Computed values

Calculations on the product complex of the gas-phase silylation Rh(Me-amd)(CO)2 + SiH4 → Rh(SiH3)(CO)2 + HMe-amd (singlet; HMe-amd: N,N'-dimethylacetamidine, Me-amd: N,N'-dimethylacetamidinate) with ωB97X-D3(BJ) yield a r_H–N (bond formed during the reaction) of 1.02 angstrom and a Mayer bond order of the H–N bond formed in the reaction of 0.93.